| compound | space group | case | method | remark | result |
|---|---|---|---|---|---|
| ordered Hf0.5Zr0.5O2 | #7 | substitutional silver on the hafnium site (AgHf), net spin 1 μB at charge -2 and 0 μB at charge -3 | DFT-r2SCAN | such energies were too low in their lab check | vertical optical emission energy, conduction band to defect, charge -2 before capture 1.31 eV; Franck-Condon photoionization energy for electron release from charge -3 3.14 eV |
| L12 Al3Sc(111) / 4 atomic planes of Mo2N (fcc metal with ordered N in half of its octahedral holes)(001) / L12 Al3Sc(111) junction | - | listed from the bottom up, matched at 3:5:3 surface cells, strained by up to 2.6%, close-packed rows parallel, the two leads twinned | r²SCAN + Landauer transport | this method missed its lab check on sharp joins of pure metals; an idealized interface | specific resistance 4.67 fΩ m²; mean electron reflection probability 71.7 %; Landauer G/A 0.1534 ×10¹⁵ S/m² |
| cyclo[C(CCH3)CHCHCHCH]* + * → cyclo[C(CCH2)CHCHCHCH]* + H* on CoSi2(110) (Co/Si-terminated) | - | - | RPBE//rev-vdW-DF2 | the surface itself rearranges | intrinsic activation energy of the surface step, from the adsorbed reactant 0.97 eV |
| amorphous La2Si2O7 | - | one H2O molecule, at one cell's bottleneck, in a ring of 2 La, 3 Si and 5 O atoms, centred 1.6 Å from the nearest atom of the undisturbed glass, closest contact H to O 1.39 Å | rev-vdW-DF2 on r²SCAN+rVV10 geometries | not checked against measurements; a learned potential made the glass; bonds of the glass change; for the intact gas, which may also react with the glass; a lower path may be missing | permeation energy barrier ΔE_perm (top of the easiest pathway through the glass, with the free gas as zero) 1.14 eV; diffusion activation energy E_D (maximum along the most favourable pathway through the glass, measured from the most stable site) 2.02 eV |
| amorphous phase of In-Ga-Zn-O with 1:4:1 cation stoichiometry | - | O atom (bonded to 3 Ga; 2.77 Å from the defect) at an O vacancy holding one H (charge -1; as H on metal; the missing O was bonded to 3 Ga; nearest metals Ga at 1.6 Å, Ga at 1.7 Å, Ga at 2.1 Å, Ga at 3.4 Å and Ga at 3.5 Å) | HSE06 on r²SCAN geometries | such values missed their lab check; a learned potential made the glass; metals trap two of the electrons, and in HSE06 such forms are almost never as stable as charge +1 | C_Q(¹⁷O) 5.46 MHz |
| In dangling bond with two As and two O back-bonds close to the interface between Al2O3 and the In-terminated InAs(001) surface | - | 1.0 Å into the InAs from interface 1, the upper cation-terminated (001) face of InAs against Al2O3, total charge 0, reaction: In-H → bare In + H in a nearby bond | DFT-r2SCAN | one path at one site in one model; the bonds that change differ from those named; not checked against measurements | E_FS − E_IS 0.10 eV |
| initially bare amorphous HfO2, after adsorbing 7.5 HCl per nm² | - | 1.20 nm² cell | RPBE//r²SCAN+rVV10 | a rebuilt layer, which a real surface needn't reach; one patch of a glass that a learned potential made | vacuum-level shift ΔE_vac from the unmodified surface, with the slab-interior potential as reference 1.27 eV |
| Pt(111)/Pca2_1-Hf0.5Zr0.5O2(111)/Pt(111) junction in short circuit | - | 6 cation planes thick, ordered alloy, fcc Pt strained to fit the film, abrupt single-domain model, polarization counted from cubic fluorite, with 1/2 O added and 1/2 H added for each outermost cation at its top interface, polarized away from the top interface | PBEsol on r²SCAN+rVV10 geometries | not checked against measurements; an electrode reconstructed; an electrode reconstructed in the reference capacitor | Δ(E_CBM − E_F) at the top interface relative to the stoichiometric termination 0.48 eV |
| an O vacancy near the interface of Hf0.5Zr0.5O2/SiO2 on Si(001) | - | 2.6 Å into the amorphous SiO2 from interface 4, the lower (001) face of Si against SiO2, at a site bonded to 2 Si | DFT-HSE06 | one site in one model | net magnetic moment (spin only) in charge state 0 0.00 Bohr magnetons; shortest Si–Si internuclear distance across the vacancy with defect charge q = 0 5.31 angstrom |
| unsupported (110) nanosheet of 4 cation layers taken from the Pbcn polymorph of TiO2 (isostructural with α-PbO2) | - | indexed on a 4.5 × 5.5 × 4.9 Å cell, with 3 H2O taken up on each face per 35 Å² cell | r²SCAN+rVV10 | not checked against measurements; some molecules are loosely bound and turn easily; sensitive to the arrangement of H | separation of cation layers 1 and 2 (layer 1 at the face with the higher vacuum level) 3.497 angstrom; separation of cation layers 2 and 3 (layer 1 at the face with the higher vacuum level) 3.500 angstrom; separation of cation layers 3 and 4 (layer 1 at the face with the higher vacuum level) 3.501 angstrom |
| amorphous phase of In-Ga-Zn-O with 5:1:3 cation stoichiometry | - | O atom (of a hydroxyl; neighbours In at 2.20 Å (which has 5 O), In at 2.21 Å (6 O), Zn at 2.38 Å (5 O); H at 0.965 Å; 0.97 Å from the defect) at interstitial H (charge -1; as a hydroxyl; nearest metals Zn at 2.6 Å, Zn at 2.6 Å, In at 2.6 Å, In at 2.6 Å and Ga at 2.7 Å) | LAK on r²SCAN geometries | such values missed their lab check; a learned potential made the glass; metals trap two of the electrons, and in HSE06 such forms are almost never as stable as charge +1; includes a lasting rearrangement of the glass | C_Q(¹⁷O) -6.56 MHz; asymmetry η_Q of the quadrupole coupling tensor 0.19 |
| Si0.5Ge0.5(100) surface with OH bound to the Si atom and H to the Ge atom of each dimer, on alternating sides of the row | - | F atom (bonded to Si of the surface; F-surface Si 1.65 Å) of reacted SF6 (split into F4S (with no bond to the surface) and 2 × F (on Si)), coverage 0.82 per nm² | PBEsol ΔSCF on r²SCAN+rVV10 geometries | its lab check passed, but had no case like this; one random arrangement of the alloy; other products may be lower | F 1s core ionization energy (relative to the vacuum level of the surface with no adsorbate, calibrated using one experimental peak) 690.10 eV |
| pristine (10-10)-oriented slab of wurtzite-phase ZnO | - | surface Zn atom (bonded to 3 O, and to Cl of the adsorbate; level with the adsorbate-free surface's top heavy atom; one of 3 alike) beside the adsorbed product of the step SiCl3* → SiCl2* + Cl* (earlier: Si2Cl6 dissociates at its bond to SiCl3; SiCl3 = trichlorosilyl), coverage 0.75 per nm² | r²SCAN on r²SCAN+rVV10 geometries | the product may have lower forms | ground-state q_Bader(Zn) 1.25 e; Zn Bader charge (core-hole state, incl. hole charge) 1.81 e; max–min spread in initial-state Zn 2p3/2 chemical shifts among like atoms 0.25 eV |
| 4H-SiC | P63mc | vanadium (V, which isn't a vacancy) on Si's site next to a vacancy of Si, on the hexagonal site of Si and the quasi-cubic site of Si, net spin 2 μB at charge -1 and 1 μB at charge -2 | DFT-HSE06 | the spin is unsure | configuration-coordinate difference ΔQ between the q = -1 and q = -2 equilibrium geometries 1.23 amu^½ Å; peak atomic displacement for the -1/-2 charge-state pair 0.11 angstrom |
| product complex of the gas-phase protolysis Rh(CH2CHCHCH2)Cp + PH3 → Rh(CH2CHCHCH2)(PH2) + CpH | - | singlet | ωB97X-D3(BJ) | - | H–C distance (bond formed in the reaction) 1.10 angstrom; Mayer bond order (MBO) of the H–C bond created during the reaction 0.95 |
| C-doped GaAlAs2 (P-4m2, 6.25% of Ga sites substituted, 6.8×10²⁰ cm⁻³) | - | ordered alloy, periodic array of neutral dopants, at the undoped r2SCAN lattice, no spin-orbit coupling | DFT-r2SCAN | not checked against measurements | supercell magnetic moment per dopant atom 0.46 Bohr magnetons; μ(C) 0.07 Bohr magnetons; magnetic moment on the nearest neighbors of C 0.09 Bohr magnetons |
| bare Al(111) | - | ordered monolayer of the thiol C18H38S (R-SH → RS* + ½ H2, R = octadecyl), 3.63 molecules per nm², 1 per cell | r²SCAN+rVV10 on rev-vdW-DF2 geometries | not checked against measurements; a thicker slab binds a little more weakly | average reaction energy per adsorbate (uncoated surface and gas as reference, negative = favourable) -2.66 eV |
| GaP(110) surface without adsorbates | - | neutral Si atom on P's site, 1.25 nm² cell | r²SCAN+rVV10 | - | Bader partial charge on silicon in the outermost atomic layer -0.19 e; Si Bader charge, second atomic layer -0.17 e; Bader charge of the Si atom in the third atomic layer -0.20 e; Si Bader charge (4th atomic layer) -0.17 e; Bader charge of Si in the sixth atomic layer -0.17 e |
| ordered Ga0.5Al0.5Sb | #115 | substitutional tin on the antimony site (SnSb), an ordered alloy | r²SCAN+rVV10 | - | unpaired-spin count for q = 0 1; unpaired-spin count for q = -1 0.0; on-site magnetic moment of Sn in the 0 charge state, integrated over the PAW sphere 0.06 Bohr magnetons |
| Pb2ZrTiO6 | R3m | K on Ti's site | DFT-r2SCAN | this charge state isn't settled | nearest-neighbour K–O distance, charge state -1 2.43 angstrom; off-center displacement of K (charge state -1) 0.79 angstrom; nearest-neighbour K–O distance, charge state -3 2.24 angstrom; off-center displacement of K (charge state -3) 0.25 angstrom |
| gaseous SnBr3I | - | name: tribromoiodotin | binary-encounter-Bethe (BEB) theory on G0W0 levels//ωB97X-D3(BJ) | not checked against measurements | position of the maximum in the electron ionisation cross-section 58 eV |
| amorphous Al2O3 sandwiched between TaN(001) electrodes with 4.8 additional O atoms/nm² | - | Ta atom (bonded to 1 O at 2.08 Å, 5 N at 2.13 to 2.36 Å and 1 F at 2.18 Å; bonded to the added F; in the electrode's outer plane) at interstitial F (2.0 Å into the amorphous Al2O3 from the electrode's outer plane) in a stack | LAK ΔSCF on r²SCAN geometries | atoms' shifts narrowly missed their lab check; one small model of the interface; the stack has a lower, rebuilt form | Ta 4f core-level shift relative to the free TaF5 molecule (solid BE from E_F, molecular BE from E_vac) -11.10 eV; Ta 4f core-level shift relative to the mean binding energy inside the defect-free electrode 0.55 eV |
| Al(CH3)2Cl* dissociation into Al(CH3)2* and Cl* on Al-terminated Al3Ta(110) with 8.6 preadsorbed C atoms per nm² | - | 1.4 nm² cell | r²SCAN+rVV10//rev-vdW-DF2 | the same calculation in rev-vdW-DF2 missed its lab check on clean surfaces' barriers; the layer has a lower arrangement that the search missed; the surface itself rearranges; may include a further rebuilding of the surface; further bonds break past the saddle | transition-state energy referenced to the vapour-phase reactant -2.92 eV |
| a regular Hf-O bond near the interface of HfO2 on GaN(0001) | - | 1.4 Å into the amorphous HfO2 from interface 1, the Ga face, (0001), of GaN against HfO2, total charge 0, reaction: among the atoms of Hf-O + H2, a step that breaks H-H and forms O-H, Hf-H and Hf-H | HISS | one path at one site in one model; not checked against measurements | E_FS − E_IS -0.07 eV |